Relaxed structures from a DFT study of Ta on Si's site at the perfect screw dislocation in SiC (F-43m)

They can include metastable forms and reference structures, such as a clean host or a free molecule. Learned potentials proposed many of the starting structures, and made any amorphous part.

The defect in the dipole's cell (C288Si287Ta, net moment 1 μB), relaxed in r2SCAN:
576
Lattice="16.3671 -15.1168 1.5399 15.8743 15.1168 -1.5401 0 0 12.3218" pbc="T T T"
Si 23.152 7.872 -0.749
C 10.639 7.19 -0.571
C 21.359 7.277 -0.592
Si 10.642 5.305 -0.519
Si 12.421 7.83 -0.466
Si 19.551 10.424 -0.461
C 14.235 4.708 -0.381
C 19.579 4.763 -0.438
Si 16.01 5.357 -0.376
C 16 7.244 -0.411
Si 17.779 7.89 -0.44
C 12.418 9.715 -0.439
C 17.77 9.779 -0.399
Si 14.192 10.365 -0.367
Si 14.262 2.822 -0.27
C 14.172 12.25 -0.255
Si 15.936 12.909 -0.223
C 10.921 -0.392 0.05
Si 31.338 0.305 0.023
C 15.879 14.795 -0.025
Si 4.423 0.368 0.068
C 19.767 -2.809 0.311
Si 10.875 -2.28 0.297
C 4.375 2.248 0.298
Si 27.689 2.783 0.318
Si 21.54 -2.161 0.362
C 25.914 2.126 0.402
C 9.126 -2.99 0.524
Si 6.148 2.868 0.504
Si 9.093 -4.817 0.601
C 6.143 4.754 0.582
C 23.395 -5.355 0.661
Si 24.063 5.344 0.692
C 24.064 7.232 0.736
C 7.283 -5.361 0.84
Si 7.937 5.34 0.814
C 7.941 7.23 0.769
Si 25.191 -4.772 0.876
C 25.178 -2.882 0.908
C 22.261 4.772 0.911
Si 9.735 7.832 0.924
Si 22.28 2.897 0.975
Si 20.464 7.903 0.986
C 20.46 9.795 1.033
Si 5.422 -2.137 1.144
C 8.27 -0.462 1.122
C 9.805 2.145 1.075
C 11.551 4.685 1.066
Si 13.331 5.327 1.133
Si 18.685 5.382 1.112
C 13.321 7.214 1.092
C 18.679 7.269 1.084
Si 15.1 7.86 1.129
Si 11.516 10.346 1.085
C 3.65 -2.8 1.2
Si 26.944 -2.26 1.204
C 20.492 2.252 1.216
Si 11.575 2.796 1.179
C 16.908 4.736 1.174
C 15.09 9.747 1.165
Si 16.865 10.396 1.167
C 15.164 2.193 1.309
Si 16.93 2.849 1.286
C 16.837 12.283 1.281
C 26.814 -0.381 1.486
C 18.735 -0.297 1.541
Si 1.752 0.338 1.55
Si 9.947 0.266 1.463
Si 15.222 0.307 1.515
Si 20.461 0.369 1.462
C 13.47 -0.351 1.559
C 5.318 -0.257 1.576
Si 28.639 0.277 1.556
C 15.412 -12.924 1.748
Si 13.515 -2.236 1.749
Si 17.177 -12.269 1.771
C 17.077 -2.837 1.77
Si 18.842 -2.183 1.788
C 28.6 2.162 1.808
Si 3.476 2.874 1.84
C 17.155 -10.383 1.878
Si 13.576 -9.794 1.915
Si 18.929 -9.738 1.94
Si 15.344 -7.259 1.919
C 15.332 -5.372 1.883
Si 17.106 -4.724 1.883
C 11.752 -2.888 1.853
C 11.795 -10.439 1.98
C 13.566 -7.906 1.954
C 18.922 -7.852 1.967
C 20.693 -5.331 2.015
Si 11.762 -4.773 1.958
C 22.452 -2.817 2.036
Si 8.18 -2.25 2.01
Si 9.983 -7.286 2.12
Si 20.703 -7.217 2.062
C 9.984 -5.407 2.121
Si 22.484 -4.72 2.14
Si 6.998 0.445 2.106
C 7.054 2.309 2.096
Si 24.988 2.802 2.078
C 24.987 4.698 2.158
Si 23.155 7.874 2.331
Si 6.376 -4.697 2.443
Si 24.271 -2.265 2.405
C 8.858 4.699 2.428
C 26.101 -5.401 2.454
C 6.385 -2.795 2.538
Ta 23.158 0.148 2.464
C 23.206 2.276 2.452
Si 8.859 2.806 2.494
Si 21.368 5.378 2.495
C 10.636 7.21 2.508
C 21.364 7.267 2.49
C 19.583 4.756 2.644
Si 10.644 5.318 2.56
Si 12.42 7.839 2.613
Si 17.778 7.887 2.64
C 12.411 9.726 2.639
Si 19.549 10.417 2.618
C 27.871 -2.885 2.732
C 14.231 4.703 2.699
Si 16.008 5.353 2.705
C 15.999 7.241 2.669
C 17.769 9.775 2.68
Si 14.189 10.37 2.712
Si 2.729 -2.177 2.806
Si 29.638 -2.235 2.84
C 12.48 2.16 2.783
C 17.83 2.223 2.848
Si 14.255 2.814 2.812
Si 19.598 2.872 2.757
C 14.165 12.257 2.824
Si 15.931 12.912 2.858
C 29.589 -0.349 3.039
Si 12.532 0.278 3.048
C 10.729 -0.376 3.135
C 2.631 -0.294 3.056
C 16.12 -0.324 3.084
C 21.277 -0.333 3.079
Si 17.864 0.336 3.056
Si 31.345 0.308 3.081
Si 4.366 0.359 3.14
C 15.869 14.798 3.056
Si 26.068 0.327 3.186
C 18.078 -12.892 3.29
Si 14.502 -12.303 3.321
C 14.415 -2.867 3.305
Si 16.176 -2.21 3.276
C 14.478 -10.414 3.431
Si 16.254 -9.765 3.427
Si 14.435 -4.752 3.415
C 19.741 -2.832 3.401
Si 10.832 -2.252 3.377
C 4.373 2.25 3.378
Si 27.712 2.817 3.413
C 19.829 -10.359 3.488
C 16.242 -7.879 3.461
Si 12.669 -7.284 3.512
Si 18.019 -7.235 3.49
C 12.663 -5.4 3.483
C 18.004 -5.35 3.45
Si 19.781 -4.713 3.514
Si 21.505 -2.189 3.473
C 25.948 2.189 3.515
Si 10.896 -9.804 3.566
Si 21.608 -9.727 3.628
C 10.89 -7.922 3.615
C 21.607 -7.845 3.636
C 9.044 -2.821 3.6
Si 6.137 2.924 3.594
C 23.401 -5.355 3.742
Si 9.063 -4.745 3.678
C 6.14 4.784 3.67
Si 23.4 -7.244 3.794
Si 24.061 5.33 3.768
C 24.062 7.222 3.814
C 7.278 -5.348 3.921
C 24.361 -0.194 3.942
Si 7.941 5.348 3.896
C 7.942 7.237 3.85
Si 25.204 -4.775 3.955
C 25.216 -2.911 3.996
C 22.268 4.727 3.997
Si 9.733 7.843 4.012
Si 22.284 2.823 4.073
C 11.546 4.676 4.144
Si 20.46 7.899 4.063
C 20.453 9.787 4.114
Si 5.423 -2.159 4.221
C 9.785 2.118 4.177
Si 13.328 5.323 4.212
Si 18.684 5.379 4.19
C 13.32 7.212 4.169
C 18.677 7.265 4.163
Si 15.099 7.86 4.208
C 15.09 9.748 4.242
Si 11.515 10.349 4.172
Si 16.866 10.398 4.245
C 3.65 -2.811 4.279
Si 26.989 -2.257 4.279
C 20.495 2.229 4.3
Si 11.565 2.782 4.266
C 16.908 4.734 4.254
C 15.163 2.192 4.387
Si 16.93 2.848 4.365
C 16.84 12.286 4.359
C 13.468 -0.355 4.608
C 27.043 -0.372 4.575
C 5.26 -0.292 4.633
C 18.744 -0.298 4.641
Si 1.752 0.339 4.639
Si 15.216 0.304 4.579
Si 20.495 0.35 4.576
Si 28.746 0.29 4.635
Si 6.98 0.417 4.622
Si 9.9 0.241 4.721
C 15.412 -12.923 4.825
Si 17.178 -12.269 4.849
Si 13.51 -2.241 4.817
C 11.747 -2.896 4.91
C 17.073 -2.838 4.856
Si 18.835 -2.182 4.877
C 28.628 2.173 4.89
Si 3.476 2.874 4.923
C 17.156 -10.382 4.958
Si 13.583 -9.783 4.999
Si 18.931 -9.738 5.02
C 13.569 -7.899 5.038
C 18.923 -7.852 5.047
Si 15.345 -7.256 5.002
C 15.332 -5.37 4.967
Si 11.759 -4.778 5.026
Si 17.105 -4.724 4.966
C 11.808 -10.419 5.066
Si 20.706 -7.219 5.143
C 20.697 -5.333 5.096
C 22.481 -2.821 5.115
Si 9.98 -7.291 5.182
C 9.979 -5.41 5.17
Si 22.485 -4.713 5.219
C 7.043 2.24 5.154
Si 24.966 2.802 5.186
C 24.972 4.694 5.247
Si 8.173 -2.302 5.267
C 24.456 -0.449 5.396
Si 23.153 7.867 5.41
Si 6.366 -4.712 5.531
Si 24.296 -2.306 5.484
C 8.849 4.691 5.506
C 26.096 -5.384 5.552
C 6.366 -2.823 5.64
C 8.263 -0.472 5.607
C 23.17 2.231 5.61
Si 8.839 2.797 5.572
Si 10.641 5.309 5.637
Si 21.363 5.384 5.564
C 10.638 7.195 5.582
C 21.361 7.267 5.563
C 19.582 4.753 5.721
C 15.999 7.244 5.749
Si 12.421 7.833 5.691
Si 17.779 7.89 5.719
C 12.417 9.719 5.717
Si 19.55 10.423 5.697
C 27.869 -2.884 5.827
Si 19.596 2.869 5.833
C 14.235 4.708 5.779
Si 16.01 5.357 5.784
C 17.769 9.779 5.76
Si 14.192 10.367 5.792
Si 2.734 -2.171 5.885
Si 29.638 -2.234 5.93
C 12.499 2.163 5.864
C 17.826 2.223 5.928
Si 14.262 2.821 5.891
C 14.173 12.253 5.904
Si 15.937 12.91 5.937
C 2.661 -0.287 6.14
C 21.375 -0.303 6.144
C 29.602 -0.349 6.148
Si 12.616 0.278 6.126
Si 17.852 0.336 6.133
Si 26.084 0.26 6.122
C 15.884 14.796 6.135
C 10.922 -0.393 6.211
C 16.1 -0.322 6.167
Si 31.35 0.309 6.179
Si 4.423 0.368 6.228
Si 23.078 0.436 6.244
C 18.076 -12.891 6.371
Si 14.517 -12.291 6.404
C 14.403 -2.862 6.386
Si 16.167 -2.208 6.357
C 14.487 -10.406 6.512
Si 16.26 -9.76 6.508
C 16.247 -7.874 6.541
C 18.012 -5.343 6.53
Si 14.43 -4.749 6.496
C 19.763 -2.816 6.477
Si 10.874 -2.281 6.458
Si 21.537 -2.165 6.54
C 4.375 2.248 6.458
Si 27.7 2.793 6.489
C 19.829 -10.357 6.57
Si 10.89 -9.801 6.649
Si 12.665 -7.28 6.594
Si 18.024 -7.229 6.571
C 12.654 -5.394 6.565
Si 19.791 -4.702 6.593
C 25.922 2.129 6.586
Si 21.608 -9.721 6.718
C 10.88 -7.911 6.697
C 21.608 -7.839 6.722
C 9.126 -2.991 6.684
Si 6.148 2.867 6.664
C 6.143 4.753 6.743
C 23.401 -5.347 6.826
Si 9.093 -4.819 6.762
Si 23.401 -7.239 6.877
Si 24.064 5.35 6.854
C 7.942 7.226 6.93
C 24.065 7.235 6.899
C 7.283 -5.365 7
Si 7.937 5.338 6.975
Si 25.19 -4.75 7.062
C 25.18 -2.84 7.131
C 22.26 4.789 7.079
Si 9.738 7.824 7.082
Si 20.463 7.905 7.142
C 9.804 2.144 7.235
Si 22.262 2.933 7.16
C 11.551 4.684 7.223
C 18.679 7.269 7.242
C 20.459 9.796 7.191
Si 11.519 10.34 7.247
Si 5.421 -2.138 7.304
C 8.27 -0.462 7.282
Si 11.575 2.796 7.338
C 16.908 4.737 7.334
Si 13.33 5.327 7.292
Si 18.686 5.381 7.27
C 13.32 7.215 7.25
Si 15.099 7.861 7.289
C 15.089 9.748 7.324
Si 16.864 10.397 7.327
C 3.649 -2.801 7.36
Si 26.967 -2.255 7.372
C 20.497 2.248 7.382
Si 16.93 2.85 7.447
C 16.836 12.283 7.442
C 15.164 2.194 7.471
Si 9.946 0.266 7.624
Si 20.486 0.357 7.639
C 13.47 -0.351 7.723
C 26.906 -0.378 7.654
C 5.317 -0.257 7.737
C 18.749 -0.294 7.711
Si 1.755 0.339 7.71
Si 15.22 0.308 7.681
Si 28.685 0.283 7.719
C 15.417 -12.92 7.909
Si 17.181 -12.266 7.932
C 17.079 -2.834 7.932
Si 13.515 -2.236 7.912
C 17.158 -10.379 8.039
C 15.334 -5.37 8.044
Si 17.108 -4.721 8.044
C 11.752 -2.888 8.015
Si 18.845 -2.178 7.951
C 28.615 2.166 7.972
Si 3.477 2.874 8.001
C 11.798 -10.435 8.143
Si 13.58 -9.79 8.077
Si 18.932 -9.734 8.101
C 13.567 -7.903 8.116
C 18.926 -7.846 8.128
Si 15.346 -7.256 8.08
Si 11.762 -4.772 8.12
Si 20.708 -7.209 8.225
C 20.705 -5.319 8.177
C 22.505 -2.793 8.208
Si 8.18 -2.25 8.171
Si 9.984 -7.284 8.282
C 9.984 -5.406 8.282
Si 22.496 -4.697 8.304
Si 6.997 0.443 8.267
C 7.053 2.307 8.257
Si 24.986 2.815 8.265
C 24.983 4.703 8.323
Si 23.155 7.882 8.492
C 26.108 -5.417 8.616
Si 6.376 -4.697 8.603
C 8.858 4.695 8.588
C 21.361 7.283 8.65
C 6.385 -2.795 8.698
Si 24.311 -2.256 8.704
Si 23.11 0.464 8.66
C 23.18 2.33 8.662
Si 8.859 2.803 8.655
Si 10.645 5.311 8.719
Si 21.361 5.403 8.658
C 10.639 7.197 8.667
C 19.582 4.763 8.803
C 15.998 7.242 8.829
Si 12.42 7.834 8.774
Si 17.778 7.888 8.799
C 12.413 9.72 8.802
C 17.768 9.775 8.84
Si 19.549 10.418 8.778
C 27.881 -2.894 8.896
C 12.479 2.161 8.943
Si 19.598 2.879 8.918
C 14.23 4.704 8.859
Si 16.007 5.355 8.864
Si 14.189 10.368 8.874
Si 2.728 -2.177 8.967
Si 29.643 -2.237 9.004
C 17.832 2.227 9.008
Si 14.254 2.816 8.972
C 14.165 12.255 8.989
Si 15.931 12.91 9.021
C 29.607 -0.351 9.206
C 2.63 -0.294 9.218
C 16.129 -0.32 9.249
C 21.442 -0.252 9.21
Si 12.531 0.28 9.21
Si 17.878 0.341 9.218
Si 31.354 0.308 9.247
C 15.868 14.796 9.223
C 10.729 -0.375 9.296
Si 26.093 0.269 9.293
Si 4.365 0.358 9.302
Si 16.18 -2.206 9.438
C 18.08 -12.891 9.45
Si 14.511 -12.297 9.483
C 14.418 -2.864 9.467
Si 10.832 -2.251 9.538
C 4.372 2.249 9.54
C 14.482 -10.409 9.593
C 19.829 -10.358 9.649
Si 16.258 -9.76 9.588
C 16.246 -7.873 9.621
C 12.665 -5.398 9.645
C 18.015 -5.337 9.61
Si 14.438 -4.75 9.576
C 19.77 -2.799 9.553
Si 21.544 -2.135 9.61
C 24.418 -0.478 9.555
Si 27.706 2.799 9.575
Si 10.897 -9.802 9.729
Si 12.67 -7.282 9.674
Si 18.025 -7.226 9.651
Si 19.795 -4.692 9.672
C 25.937 2.147 9.674
Si 21.608 -9.728 9.788
C 10.891 -7.921 9.777
C 21.607 -7.847 9.797
Si 9.064 -4.742 9.839
C 9.044 -2.818 9.761
Si 6.136 2.921 9.755
C 6.138 4.781 9.83
C 23.403 -5.366 9.904
Si 24.059 5.349 9.933
Si 23.398 -7.25 9.954
C 7.942 7.228 10.012
C 24.063 7.236 9.974
C 7.279 -5.343 10.082
Si 25.216 -4.825 10.131
Si 7.94 5.342 10.057
C 25.249 -2.999 10.191
Si 22.273 2.896 10.233
C 22.261 4.775 10.161
Si 9.739 7.818 10.176
Si 20.458 7.906 10.227
C 9.785 2.117 10.339
C 11.545 4.674 10.307
C 13.32 7.211 10.332
C 18.676 7.269 10.323
C 20.452 9.791 10.276
Si 11.515 10.336 10.337
C 3.649 -2.811 10.439
Si 26.997 -2.281 10.448
Si 5.423 -2.159 10.382
Si 11.565 2.781 10.427
C 16.907 4.737 10.414
Si 13.328 5.322 10.374
Si 18.683 5.383 10.352
Si 15.1 7.859 10.369
C 15.09 9.746 10.404
Si 16.867 10.397 10.407
C 15.163 2.194 10.547
C 20.5 2.26 10.461
Si 16.929 2.851 10.525
C 16.841 12.285 10.521
C 27.042 -0.394 10.721
Si 15.218 0.307 10.738
Si 20.559 0.384 10.716
C 13.469 -0.353 10.768
C 5.259 -0.292 10.794
C 18.793 -0.282 10.792
Si 1.75 0.338 10.803
Si 28.736 0.278 10.798
Si 6.979 0.417 10.784
Si 9.899 0.242 10.882
C 15.417 -12.922 10.987
Si 17.181 -12.268 11.011
C 17.086 -2.829 11.014
Si 13.512 -2.238 10.978
Si 18.854 -2.169 11.03
C 28.627 2.163 11.049
C 17.157 -10.381 11.119
C 15.336 -5.367 11.127
Si 17.111 -4.717 11.125
C 11.748 -2.894 11.071
Si 3.475 2.873 11.085
C 11.803 -10.43 11.226
Si 13.581 -9.787 11.159
Si 18.931 -9.737 11.181
C 13.57 -7.9 11.198
C 18.923 -7.851 11.207
Si 15.347 -7.254 11.162
Si 11.761 -4.776 11.187
C 24.383 -0.483 11.184
Si 9.983 -7.285 11.344
Si 20.705 -7.218 11.303
C 9.981 -5.406 11.331
C 20.697 -5.331 11.254
C 22.483 -2.825 11.265
C 7.043 2.24 11.316
Si 24.972 2.812 11.327
Si 22.484 -4.715 11.374
Si 8.173 -2.301 11.428
C 24.976 4.704 11.4
Si 24.293 -2.302 11.596
C 26.108 -5.428 11.716
Si 6.366 -4.709 11.692
C 23.178 2.266 11.708
Si 8.839 2.797 11.734
C 8.849 4.69 11.668
Si 21.36 5.397 11.732
C 6.366 -2.821 11.802
C 8.263 -0.471 11.769
C 27.871 -2.897 11.996
Si 2.734 -2.172 12.047
C 12.498 2.164 12.025
Si 19.594 2.881 11.994
Si 29.633 -2.24 12.095
C 17.826 2.227 12.086
Si 25.98 0.239 12.205
Si 23.197 0.439 12.202
C 29.585 -0.355 12.317
C 2.661 -0.288 12.303
C 16.108 -0.32 12.32
C 21.427 -0.277 12.333
Si 12.615 0.279 12.287
Si 17.863 0.341 12.281
C 18.076 -12.892 12.533
C 14.408 -2.861 12.545
Si 16.173 -2.206 12.514
Si 14.514 -12.296 12.563
C 14.484 -10.41 12.673
C 19.828 -10.359 12.73
Si 16.258 -9.761 12.668
C 16.246 -7.875 12.702
Si 18.023 -7.23 12.731
C 12.657 -5.393 12.725
C 18.013 -5.342 12.691
Si 14.432 -4.748 12.656
Si 10.89 -9.799 12.809
Si 12.666 -7.279 12.754
Si 19.791 -4.7 12.75
Si 21.606 -9.723 12.878
C 10.882 -7.909 12.856
C 21.605 -7.843 12.881
Si 23.398 -7.246 13.035
